We ran PBEsol + dilute-defect thermodynamics on Siᵢ in tetragonal dizirconium silicide (Zr₂Si) [I4/mcm] (most favourable hollow-site position identified, excluding dumbbell configurations) (remark: not checked against measurements) and found that its apparent defect formation energy at 300 °C, stoichiometric composition is 3.89 eV, its E_f^eff (300 °C, 0.2 at.% excess Si) is 2.27 eV and its E_f^eff (300 °C, 0.2 at.% excess Zr) is 5.93 eV.